First-principles data

SrNb<sub>8</sub>O<sub>14</sub> in Pbam, No. 55, interstitial Cl atom (Cl<sub>i</sub>) by r2SCAN → change of the cell's net moment with one Cl atom added 0.00 μB
Cu<sub>7</sub>Si in Fm-3m, No. 225, interstitial Cl atom (Cl<sub>i</sub>) by r2SCAN → change of the cell's net moment with one Cl atom added 0.00 μB
Sc3GeN2 in P63/mmc, interstitial Cl by r2SCAN → change of the cell's net moment with one Cl atom added 0.00 μB
Sr<sub>2</sub>GeO<sub>4</sub> in Pna2<sub>1</sub>, No. 33, interstitial Cl atom (Cl<sub>i</sub>) by r2SCAN → change of the cell's net moment with one Cl atom added 1 μB